anti-CdI2-type Ag2F, (10-10) face
functional: r2SCAN+rVV10
surface energy σ: 0.99 J/m^2

AgCuAl2Te4 in I-4
functional: HSE06 with spin-orbit coupling where it matters, averaged at 300 K, over all directions
⟨m_h*⟩ (HSE06): 0.57 mₑ